crystal	space group	system	method	remark	⁴⁷Ti principal hyperfine coupling constant (smallest in magnitude) [MHz]	intermediate-magnitude principal value of the ⁴⁷Ti hyperfine tensor [MHz]	largest-magnitude principal value of the ⁴⁷Ti hyperfine tensor [MHz]	core correction A1c to the isotropic ⁴⁷Ti HFCC [MHz]
tetragonal strontium titanium trioxide	No. 140	substitutional Hg on the Ti site (Hg_{Ti}), charge -1, spin 1/2, about C1 symmetry, nucleus: Ti with 6 O at 1.87 to 2.08 Å, 3.93 Å from the atom with the most spin	HSE06	this charge is never the stable one; some of the distortion may be the host's own	-5.49	-5.65	-10.4	0.62
wurtzite aluminium nitride	-	O–Ti defect pair (O_{N}–Ti_{Al}), charge +1, spin 1/2, about Cs symmetry, nucleus: Ti with 3 N at 1.94 to 2.07 Å and 1 O at 2.10 Å, part of the defect and with the most spin	HSE06	transition-metal guests' couplings missed their lab check; much of the isotropic part may be the PAW potential's error; the orbital term is left out, and may be large	16.3	33.3	72.7	56.5